Simulation summary

| formula | case | theory | result |
|---|---|---|---|
| rock salt lanthanum monosulfide(001) | 14.5 Å thick | DFT (PBEsol) | surface energy 0.66 J/m2 |
| ullmannite-type NiSbSe | neutral Ni-on-Se antisite defect (Ni_Se), 24-atom host supercell | DFT (PBEsol) | mean outward shift of the defect site's first shell of neighbours -0.066 Å; largest shift of a host atom 0.430 Å |